Crystal & Symmetry & Case & Functional & Result & expt. \\
\hline
ZrSi2N4 & Pm & - & PBEsol & mass per unit volume 3.981 g cm⁻³; mean nearest-neighbor separation 1.792 Å; unit cell dimension a 7.751 Å; b 3.065 Å; lattice constant c 7.812 Å; lattice angle β of the conventional cell 113.8 deg & - \\
HfMo2N3 & C2/m & C2/m ordering, 50% unlike pairs & PBE & mass per unit volume 10.64 g cm⁻³; mean nearest-neighbor separation 2.182 Å; unit cell dimension a 12.60 Å; b 2.966 Å; lattice constant c 7.620 Å; lattice angle β of the conventional cell 115.3 deg & - \\
LiSbS3 & R3c & - & PBEsol & mass per unit volume 3.778 g cm⁻³; mean nearest-neighbor separation 2.479 Å; unit cell dimension a 6.344 Å; lattice constant c 17.02 Å; average nearest-neighbor distance at the 6-coordinate Li site 2.510 Å & - \\
K2CuBiI6 & Fm-3m & - & PBEsol & mass per unit volume 4.707 g cm⁻³; mean nearest-neighbor separation 3.062 Å; unit cell dimension a 11.62 Å; average nearest-neighbor distance at the 6-coordinate Cu site 2.764 Å & - \\
ordered Si0.5Sn0.5 & Pm-3m & - & PBE & mass per unit volume 5.729 g cm⁻³; mean nearest-neighbor separation 3.023 Å; unit cell dimension a 3.491 Å; shortest Sn–X distance (X any atom) 3.023 Å & - \\
CuSnO2 & Pmm2 & - & rev-vdW-DF2 & mass per unit volume 5.517 g cm⁻³; mean nearest-neighbor separation 2.023 Å; unit cell dimension a 5.417 Å; b 5.451 Å; lattice constant c 8.735 Å; average nearest-neighbor distance at the 4-coordinate Cu site 1.949 Å & - \\
vanadium mononitride (VN) & P4/nmm & - & PBE & mass per unit volume 6.168 g cm⁻³; mean nearest-neighbor separation 2.043 Å; unit cell dimension a 2.875 Å; lattice constant c 4.232 Å; shortest V–X distance (X any atom) 2.043 Å & VN (face-centred cubic, Fm-3m): density 6.1 g/cm³ \\
NbZr2N3 & P-3m1 & - & PBEsol & mass per unit volume 7.749 g cm⁻³; mean nearest-neighbor separation 2.237 Å; unit cell dimension a 3.183 Å; lattice constant c 7.750 Å; average nearest-neighbor distance at the 6-coordinate Nb site 2.216 Å & - \\